Calculated properties

| crystal | space group | case | functional | TC (linear response) [K] | measured |
|---|---|---|---|---|---|
| Tc2MnCaO6 | R3, #146 | transition: Curie | r2SCAN linear response, Monte Carlo | 530 | - |
| PtFe7 | Im-3m, #229 | transition: Curie | PBE linear response, Monte Carlo | 1172 | - |
| CoNiSe2 | P-3m1, #164 | transition: Curie | r2SCAN linear response, Monte Carlo | 231 | - |
| PdMnAs | P4/nmm, #129 | transition: Curie | PBE linear response, Monte Carlo | 445 | PdMnAs (Fe2P type, P-62m): Curie temperature = 210 K (canted ferromagnet) |
| BiRh4Mn3 | R-3m, #166 | transition: Curie | r2SCAN linear response, Monte Carlo | 612 | - |
| Eu3Cu2P2N | R-3m | transition: Curie | the spins' linear response (PBE+U, then classical Monte Carlo) | 128 | - |
| B2 CoFe | - | transition: Curie | r2SCAN linear response, Monte Carlo | 2348 | Curie temperature = 980 °C (ordered cubic, CsCl type) |
| Ni6Mn2H | Fm-3m, #225 | transition: Curie | PBE linear response, Monte Carlo | 841 | - |
| Bi8Mn7 | P-3m1, #164 | transition: Curie | PBE linear response, Monte Carlo | 636 | - |
| Ag3Cr2F12 | P-3 | transition: Curie | PBE+U linear response, Monte Carlo | 224 | - |
| Fe3O2F5 | P-1, #2 | transition: Curie | r2SCAN linear response, Monte Carlo | 614 | - |
| MgMnNi2 | Fm-3m | transition: Curie | PBE linear response, Monte Carlo | 634 | - |
| Co2Cs3O5 | P1, #1 | transition: Curie | r2SCAN linear response, Monte Carlo | 329 | - |
| CaCo2As2 | I4/mmm | transition: Curie | PBE linear response, Monte Carlo | 185 | - |
| TcReSr2O6 | R-3, #148 | transition: Curie | r2SCAN linear response, Monte Carlo | 960 | - |
| AuFeF6 | Fm-3m, #225 | - | r2SCAN linear response, Monte Carlo | 823 | - |
| CoNiAc2O6 | R-3, #148 | transition: Curie | r2SCAN linear response, Monte Carlo | 277 | - |
| MnNiAc2O6 | R-3, #148 | transition: Curie | PBE+U linear response, Monte Carlo | 383 | - |
| PdCoCs2F6 | Fm-3m, #225 | transition: Curie | r2SCAN linear response, Monte Carlo | 392 | - |
| Mn3AsTe2 | R-3m, #166 | transition: Curie | r2SCAN linear response, Monte Carlo | 487 | - |